Crystal; Space group; Theory; Result
CoCs₃Br₅; I4/mcm; r²SCAN+U+rVV10; "minimum Co–Br interatomic distance 2.41 Å; minimum Cs–Br interatomic distance 3.54 Å"
Cs2Po; Fm-3m; r²SCAN+rVV10; minimum Cs–Po interatomic distance 3.91 Å
Zn₂Ni₁₅Ca₂; R3̄m; r²SCAN; "closest Ni–Ni contact distance 2.36 Å; closest Zn–Zn contact distance 2.44 Å; minimum Ca–Ni interatomic distance 2.95 Å"
ThCdCs₂O₄; P2/m; r²SCAN; "minimum Th–O interatomic distance 2.33 Å; minimum Cd–O interatomic distance 2.40 Å; minimum Cs–O interatomic distance 2.96 Å"
Cr2Fe5; I4/mmm; r²SCAN; "closest Fe–Fe contact distance 2.46 Å; closest Cr–Cr contact distance 2.52 Å"
Ba5Te4I; Immm; r²SCAN+rVV10; "minimum Ba–Te interatomic distance 3.40 Å; minimum Ba–I interatomic distance 3.49 Å"
LiCuGa2S4; I-4; r²SCAN; "minimum Ga–S interatomic distance 2.29 Å; minimum Cu–S interatomic distance 2.31 Å; minimum Li–S interatomic distance 2.38 Å"
C22H34MnN6O12; P-1; r²SCAN+rVV10; minimum Mn–O interatomic distance 2.19 Å
Au₉Ag₂Cu; P4/mmm; r²SCAN; "closest Au–Au contact distance 2.82 Å; minimum Cu–Au interatomic distance 2.82 Å; minimum Ag–Au interatomic distance 2.89 Å"
ZnIr₂Rh₅; I4/mmm; r²SCAN; "minimum Rh–Ir interatomic distance 2.66 Å; minimum Rh–Zn interatomic distance 2.70 Å"
Li3Ni2OsO6; C2/m; r²SCAN+U; "minimum Os–O interatomic distance 1.97 Å; minimum Ni–O interatomic distance 2.07 Å; minimum Li–O interatomic distance 2.11 Å"
SrCu₂Te₂O₆Cl₂; P2₁; r²SCAN+U; "minimum Te–O interatomic distance 1.88 Å; minimum Cu–O interatomic distance 1.93 Å; minimum Cu–Cl interatomic distance 2.32 Å; minimum Sr–O interatomic distance 2.46 Å"